Calculated properties

orthorhombic TiSiO₄ (No. 65) by AM05 → volume per atom 9.2 Å^3/atom
HgSbS2 (R-3m) by GGA-PBE → computed band gap 0.00 eV
gamma-LiAlO₂, +0.8% biaxial strain in the (001) plane by GGA-PBE → reciprocal of the direction-averaged inverse hole effective mass 2.551 m_0, ΔE vs. the undeformed cell 0.615 meV/atom, mean in-plane stress σ∥ (positive = tensile) 1.108 GPa
tetragonal KNaMg₂As₂ (No. 99), +3% biaxial strain in the (100) plane, other dimensions held by GGA-PBEsol (remark: doubtful) → reciprocal of the direction-averaged inverse hole effective mass 0.260 m_0
rhombohedral Sb₅Al₂P₂As₅ (No. 160) by LDA → volume per atom 28.1 Å^3/atom
fluorite CaF₂ by LDA+U → Hill shear modulus 47.11 GPa, polycrystalline Young's modulus (Hill) 122.5 GPa, stiffness matrix element C11 185.0 GPa, stiffness matrix element C12 60.46 GPa, stiffness matrix element C44 39.04 GPa [measured: shear modulus = 42 GPa (cubic, 293 K, polycrystal average from single-crystal data), Young's modulus = 110.7 GPa (273.1 K, Hill average of single-crystal constants), C11 = 165 GPa (fluorite, single crystal, 298 K), C12 = 44.01 GPa (single crystal), C44 = 34.7 GPa (fluorite, single crystal, 293 K, ultrasonic)]
trigonal Cd₂AsCl (No. 156) by GGA-PBEsol → computed band gap 0.00 eV
hexagonal Ta₂NbN₃ (No. 174) by GGA-PBEsol → E_form -1.37 eV atom⁻¹